{"formula": "ordered In0.8Al0.2As0.2Sb0.8", "sg": "R3m", "xc": "r2SCAN", "atomic volume [Å³ per atom]": 33}
{"formula": "NiRuAl3", "sg": "I4mm", "xc": "PET-OMat-S (machine-learned potential)", "atomic volume [Å³ per atom]": 13}
{"formula": "C7Ta4Zr3", "sg": "R3m", "case": "under biaxial strain of -1.5% in the (0001) plane", "xc": "PBEsol", "atomic volume [Å³ per atom]": 11}
{"formula": "Ag2Ni", "sg": "P-3m1", "xc": "EAM (force field)", "atomic volume [Å³ per atom]": 15}